DFT results

With DFT (LDA), we obtain for BaSrZrSnO6 (F-43m) a VRH shear modulus G of 98.55 GPa, a Young's modulus (Voigt–Reuss–Hill average) of 248.5 GPa, a Poisson's ratio (Hill) of 0.261, a longitudinal sound velocity v$_{l}$ (polycrystalline) of 6.892 km/s, an aggregate shear-wave velocity V$_{S}$ of 3.921 km/s and a Debye temperature derived from elastic moduli of 541.6 K.

Calculations on a (001)-oriented orthorhombic MnP surface (5.9 Å thick film) with DFT (LDA) yield a near-Fermi-level density of states (DOS, window half-width ≈ 0.2 eV) of 0.856 states/eV per atom, a DOS spin polarization near E$_{F}$ of -38.81 % and a largest atomic spin magnetic moment of 2.743 μ_B.

Calculations on a (001) film of HfZrO4 (about 7 Å thick ({100} on the underlying tetragonal axes), with Se for the outermost O) with DFT (PBEsol) (remark: doubtful) yield a workfunction of 4.0 eV.

Calculations on a (100)-oriented IrCo$_{2}$ surface (Immm, #71) (3.9 Å thick film) with DFT (PBE) (remark: doubtful) yield a near-Fermi-level density of states (DOS, window half-width ≈ 0.2 eV) of 2.425 states/eV per atom.